Computed values

With rev-vdW-DF2//r²SCAN+rVV10, we obtain for the reaction O-H* + HfCl4 → O-HfCl3* + HCl at a full inhibitor layer of butanethiol (bound by BuSH + OH* → C4H9S* + H2O; 5.8 per nm²) on (0001) facet of hexagonal La2O3 bearing 10.0 hydroxyl (OH) groups per square nanometer (1.20 nm² surface unit cell) (remark: not checked against measurements; a higher saddle may lie on the way; from a constrained structure, not a true saddle; other bonds change too; the slab has a lower form; the surface has many forms, and lower ones may exist) a transition-state energy (relative to the separated reactants) of 2.00 eV, an activation barrier (from the adsorbed state) of 2.31 eV and a shift of the transition-state energy by the inhibitor (inhibited less uninhibited surface, each at its best site) of 4.09 eV.
With optB88-vdW//r²SCAN+rVV10, we obtain for the reaction Hf(NMe2)4 → C8H23HfN4* + H* (by C-H scission; Hf(NMe2)4 = tetrakis(dimethylamido)hafnium) at a full inhibitor layer of octylphosphonic acid (bound by OctPO3H2 → PC8H18O3* + ½ H2; 5.4 per nm²), less one molecule per cell, on bare Cu(111) (1.48 nm² cell) (remark: not checked against measurements; from a constrained structure, not a true saddle; the inhibitors move aside, over an unknown barrier; the reference layer relaxed to a lower form) a transition-state energy (relative to the separated reactants) of 4.21 eV and an activation barrier (from the adsorbed state) of 4.92 eV.
Calculations on the reaction [C4H9S]* + W(CO)6 → [C4H9S]W(CO)5* + CO at a full inhibitor layer of butanethiol (bound by BuSH → C4H9S* + ½ H2; 6.1 per nm²) on clean (110) surface of tungsten (1.48 nm² surface unit cell) with r²SCAN+rVV10 (remark: not checked against measurements; a higher saddle may lie on the way; from a constrained structure, not a true saddle; the true top may be higher) yield a transition-state energy (relative to the separated reactants) of 2.54 eV and an activation barrier (from the adsorbed state) of 2.86 eV.
With rev-vdW-DF2//r²SCAN+rVV10, we obtain for the reaction [C4H9S]* + Ru(tmm)(CO)3 → [C4H9S]Ru(tmm)(CO)2* + CO (Ru(tmm)(CO)3 = tricarbonyl(trimethylenemethane)ruthenium) at a full inhibitor layer of butanethiol (bound by BuSH + OH* → C4H9S* + H2O; 5.7 per nm²), less one molecule per cell, on model of the native oxide film on cobalt, wurtzite CoO(0001) with bridging OH at a surface density of 5.7 nm⁻² (1.40 nm² surface unit cell) (remark: not checked against measurements; from a constrained structure, not a true saddle; this method nearly closes the oxide's gap) a transition-state energy (relative to the separated reactants) of 4.09 eV and an activation barrier (from the adsorbed state) of 4.50 eV.
Calculations on the reaction Mo(CO)2(NO)* + H2 → Mo(CO)(NO)(H2)* + CO on Cu2O(100) with 5.6 bridging OH per nm² (a model of copper's native oxide), carrying the product of O-H* + Mo(MeCp)(CO)2(NO) → O-Mo(CO)2(NO)* + MeCpH (1.43 nm² surface unit cell) with optB88-vdW//r²SCAN+rVV10 (remark: not checked against measurements; a higher saddle may lie on the way; the reference surface relaxed to a lower form; the surface rearranged as it relaxed) yield a transition-state energy (relative to the separated reactants) of 1.32 eV.
With r²SCAN+rVV10, we obtain for the reaction MoO2Br2 → MoO2Br* + Br* at a full inhibitor layer of butanethiol (bound by BuSH → C4H9S* + ½ H2; 5.9 per nm²) on clean (110) surface of molybdenum (1.54 nm² surface unit cell) (remark: not checked against measurements; the inhibitors move aside, over an unknown barrier; the top may be a constrained point on the way into the layer) a transition-state energy (relative to the separated reactants) of 0.97 eV.
Calculations on the reaction [C2H2N3]* + Mo(CO)6 → [C2H2N3]Mo(CO)5* + CO at a full inhibitor layer of 1,2,4-triazole (bound by triazole → C2H2N3* + ½ H2; 5.6 per nm²) on clean TiN(100) surface (1.78 nm² surface unit cell) with rev-vdW-DF2//r²SCAN+rVV10 (remark: not checked against measurements; from a constrained structure, not a true saddle) yield a transition-state energy (relative to the separated reactants) of 0.64 eV and an activation barrier (from the adsorbed state) of 1.18 eV.
With optB88-vdW//r²SCAN+rVV10, we obtain for the reaction HfCp(NMe2)3 → Hf(NMe2)3* + C5H5* (HfCp(NMe2)3 = (cyclopentadienyl)tris(dimethylamido)hafnium) on Ru(0001), with a quarter layer of O in hcp hollows (2×2) (1.01 nm² cell) (remark: r2SCAN+rVV10 missed its lab check on barriers; from a constrained structure, not a true saddle) a transition-state energy (relative to the separated reactants) of -1.49 eV.
With HSE06-D3(BJ)//r²SCAN+rVV10, we obtain for the reaction Si-H* + Mo(PhEt)2 → Si-Mo(PhEt)(PhEt·H)* (Mo(PhEt)2 = bis(ethylbenzene)molybdenum) on H-terminated 4H-SiC(0001) (one H per surface Si atom) (0.98 nm² surface unit cell) (remark: r2SCAN+rVV10 missed its lab check on barriers; a higher saddle may lie on the way; a lower path may exist; a structure isn't fully relaxed; crowded by its periodic images; on the hexagonally stacked one of this polytype's two terraces; other bonds change too) a transition-state energy (relative to the separated reactants) of 2.05 eV.
Calculations on the reaction Ru(tmm)(CO)3 → Ru(tmm)(CO)2* + CO (Ru(tmm)(CO)3 = tricarbonyl(trimethylenemethane)ruthenium) at a full inhibitor layer of aniline (bound by aniline → C6H6N* + H*; 2.7 per nm²) on bare amorphous Al2O3 (1.11 nm² cell) with rev-vdW-DF2//r²SCAN+rVV10 (remark: not checked against measurements; an unconfirmed saddle; one patch of a glass that a learned potential made) yield a transition-state energy (relative to the separated reactants) of 1.86 eV, an activation barrier (from the adsorbed state) of 2.73 eV and a shift of the transition-state energy by the inhibitor (inhibited less uninhibited surface, each at its best site) of 1.66 eV.
Calculations on the reaction [C4H9S]* + ZrCp(NMe2)3 → NMe2* + [C4H9S]Zr(C5H5)(NMe2)2 (ZrCp(NMe2)3 = (cyclopentadienyl)tris(dimethylamido)zirconium) at a full inhibitor layer of butanethiol (bound by BuSH + OH* → C4H9S* + H2O; 3.3 per nm²) on amorphous HfO2 surface bearing 6.7 OH groups per nm² (1.19 nm² surface unit cell) with HSE06-D3(BJ)//r²SCAN+rVV10 (remark: not checked against measurements; from a constrained structure, not a true saddle; one patch of a glass that a learned potential made) yield a transition-state energy (relative to the separated reactants) of 0.50 eV and an activation barrier (from the adsorbed state) of 1.33 eV.
Calculations on the reaction [C4H12NSi]* + Mo(MeCp)(CO)2(NO) → [C4H12NSi]Mo(MeCp)(CO)(NO)* + CO (Mo(MeCp)(CO)2(NO) = dicarbonyl(methylcyclopentadienyl)(nitrosyl)molybdenum) at a full inhibitor layer of bis(dimethylamino)dimethylsilane (bound by SiMe2(NMe2)2 + H* → SiC4H12N* + C2H7N; 2.1 per nm²), less one molecule per cell, on amorphous SiO2 surface bearing 4.1 OH groups per nm² (1.45 nm² surface unit cell) with ωB97M-V//r²SCAN+rVV10 (remark: not checked against measurements; an unconfirmed saddle; one patch of a glass that a learned potential made; the reference layer relaxed to a lower form; the slab has a lower form) yield a transition-state energy (relative to the separated reactants) of 1.30 eV and an activation barrier (from the adsorbed state) of 2.18 eV.
With rev-vdW-DF2//r²SCAN+rVV10, we obtain for the reaction Hf(NMe2)4 → C8H23HfN4* + H* (by C-H scission; Hf(NMe2)4 = tetrakis(dimethylamido)hafnium) at a full inhibitor layer of butanethiol (bound by BuSH + OH* → C4H9S* + H2O; 3.8 per nm²), less one molecule per cell, on disordered RuO2 layer on Ru(0001), with 3.8 OH per nm² (a model of ruthenium's native oxide) (1.57 nm² cell) (remark: not checked against measurements; an unconfirmed saddle; its electronic state is in doubt; one patch of a glass that a learned potential made; the reference layer relaxed to a lower form) a transition-state energy (relative to the separated reactants) of 0.47 eV and a shift of the transition-state energy by the inhibitor (inhibited less uninhibited surface, each at its best site) of 2.03 eV.
With ωB97M-V//r²SCAN+rVV10, we obtain for the reaction Mo(CO)6 → Mo(CO)5* + CO at a full inhibitor layer of octylphosphonic acid (bound by OctPO3H2 + NH2* → PC8H18O3* + NH3; 4.3 per nm²) on amorphous Si3N4 film surface with NH2 and NH site densities of 4.3 and 4.3 nm⁻², respectively (1.16 nm² surface unit cell) (remark: not checked against measurements; from a constrained structure, not a true saddle; its edge-sharing tetrahedra may be unusually reactive; one patch of a glass that a learned potential made; other bonds change too; the slab has a lower form) a transition-state energy (relative to the separated reactants) of 7.74 eV, an activation barrier (from the adsorbed state) of 8.28 eV and a shift of the transition-state energy by the inhibitor (inhibited less uninhibited surface, each at its best site) of 7.18 eV.
Calculations on the reaction MoO2(acac)2 → C10H13MoO6* + H* (by C-H scission, with the H going to the surface's N; MoO2(acac)2 = bis(acetylacetonato)dioxomolybdenum) on bare cubic TaN(100), distorted (1.54 nm² surface unit cell) with RPBE//r²SCAN+rVV10 (remark: r2SCAN+rVV10 missed its lab check on barriers; a structure isn't fully relaxed; crowded by its periodic images; its electronic state is in doubt; other bonds change too; the ideal slab's distortion is peculiar to this cell) yield a transition-state energy (relative to the separated reactants) of -2.57 eV.
Calculations on the reaction N-H* + MoO2Cl2 → N-MoOCl2(OH)* at a full inhibitor layer of butanethiol (bound by BuSH + NH2* → C4H9S* + NH3; 3.4 per nm²), less one molecule per cell, on Si(100)(2×1) saturated with one NH2/H pair per dimer (all NH2 on one side of the row) (1.18 nm² surface unit cell) with rev-vdW-DF2//r²SCAN+rVV10 (remark: not checked against measurements) yield a transition-state energy (relative to the separated reactants) of 0.61 eV, an activation barrier (from the adsorbed state) of 1.66 eV, a shift of the transition-state energy by the inhibitor (inhibited less uninhibited surface, each at its best site) of 1.20 eV and a reaction energy (from the separated reactants to the adsorbed products) of -0.47 eV.
With optB88-vdW//r²SCAN+rVV10, we obtain for the reaction O-H* + MoO2(acac)2 → O-MoO2(acac)* + Hacac (MoO2(acac)2 = bis(acetylacetonato)dioxomolybdenum) on hydroxylated monoclinic ZrO2(-111), with 4.5 bridging OH per nm² (1.33 nm² cell) (remark: r2SCAN+rVV10 missed its lab check on barriers) a transition-state energy (relative to the separated reactants) of -1.19 eV.
With optB88-vdW//r²SCAN+rVV10, we obtain for the reaction Ru(EtCp)2 → C14H17Ru* + H* (by C-H scission; Ru(EtCp)2 = bis(ethylcyclopentadienyl)ruthenium) at a full inhibitor layer of butanethiol (bound by BuSH → C4H9S* + H*; 4.4 per nm²) on clean NiSi(010) (Pnma setting, b the shortest axis) (1.13 nm² surface unit cell) (remark: not checked against measurements; a surface atom is drawn up, over an unknown barrier; from a constrained structure, not a true saddle; the slab has a lower form) a transition-state energy (relative to the separated reactants) of 2.99 eV, an activation barrier (from the adsorbed state) of 4.05 eV and a shift of the transition-state energy by the inhibitor (inhibited less uninhibited surface, each at its best site) of 3.96 eV.
Calculations on the reaction Ru(tmm)(CO)3 → C7H5O3Ru* + H* (by C-H scission; Ru(tmm)(CO)3 = tricarbonyl(trimethylenemethane)ruthenium) on clean (110) surface of tantalum (1.23 nm² surface unit cell) with RPBE//r²SCAN+rVV10 (remark: r2SCAN+rVV10 missed its lab check on barriers) yield a transition-state energy (relative to the separated reactants) of -3.89 eV.
Calculations on the reaction O-[C3H9Si]* + Hf(NMe2)4 → O-Hf(NMe2)3* + [C3H9Si]NMe2 (Hf(NMe2)4 = tetrakis(dimethylamido)hafnium) at a full inhibitor layer of (dimethylamino)trimethylsilane (bound by SiMe3(NMe2) + H* → SiC3H9* + C2H7N; 2.3 per nm²), less one molecule per cell, on hydroxylated rutile SnO2(110), with 4.7 terminal OH and 4.7 bridging OH per nm² (1.29 nm² cell) with r²SCAN+rVV10 (remark: not checked against measurements; from a constrained structure, not a true saddle; other bonds change too; sensitive to the slab's thickness) yield a transition-state energy (relative to the separated reactants) of 1.83 eV and an activation barrier (from the adsorbed state) of 2.92 eV.